DFT results

| Crystal | Space group | System | Theory | Result |
|---|---|---|---|---|
| OsGd₃O₇ | Amm2, No. 38 | - | r2SCAN meta-GGA | mean on site force constant (Gd) 198 N/m; mean on site force constant (Os) 625 N/m; mean on site force constant (O) 187 N/m |
| SrBaSi | Pnma, No. 62 | temp. 600 K | r2SCAN meta-GGA | lattice thermal conductivity within one 100 nm grain (a) 0.51 W/(m K); lattice thermal conductivity within one 100 nm grain (b) 0.60 W/(m K); lattice thermal conductivity within one 100 nm grain (c) 0.56 W/(m K) |
| NiAs-type SnCu | - | - | r2SCAN meta-GGA | highest phonon frequency 238 cm-1; mean phonon frequency 129 cm-1; Debye temperature of the mean phonon frequency 247 K; widest phonon gap 0 cm-1; zero point energy 23.9 meV/atom; isochoric specific heat at 298 K 0.264 J/(g K) |
| BaCa₆O₁₇As₄ | R3̄m, No. 166 | - | r2SCAN meta-GGA | energy above hull 0.0 meV/atom; cohesive energy 5.21 eV/atom; density 4.00 g/cm³ |